First-principles data

## bare TiN (100) substrate, S atom (bonded to 3 O and C) of intact adsorbed MeSO3H, coverage 0.86 per nm²
r2SCAN+rVV10 results
remark: at best metastable, as a reacted form is lower
shortest bond length S-O: 1.43 Å
longest bond length S-O: 1.63 Å
bond length S-C: 1.75 Å
height above the adsorbate-free surface's top heavy atom: 3.1 Å

## Ru(0001)-p(2×2)-O (θ = 1/4, hcp sites), S atom (bonded to 3 O and C) of intact adsorbed MeSO3H, coverage 0.99 per nm²
r2SCAN+rVV10 results
remark: at best metastable, as a reacted form is lower
shortest bond length S-O: 1.42 Å
longest bond length S-O: 1.55 Å
bond length S-C: 1.76 Å
height above the adsorbate-free surface's top heavy atom: 2.3 Å

## bare Rh(111) slab, S atom (bonded to 2 O, and to 2 Rh of the surface) of intact adsorbed SO2, coverage 1.01 per nm²
r2SCAN+rVV10 results
shortest bond length S-O: 1.45 Å
longest bond length S-O: 1.53 Å
shortest bond length S-Rh (to the surface): 2.22 Å
longest bond length S-Rh (to the surface): 2.23 Å
height above the adsorbate-free surface's top heavy atom: 1.8 Å